DFT results

r²SCAN gives trigonal Ge1 In2 [P3̄m1, trigonal] a volume of 26.2 Å³/atom. r²SCAN gives tetragonal Ge1 Mn2 Pr1 Si1 [I4mm, tetragonal] a volume of 18.7 Å³/atom.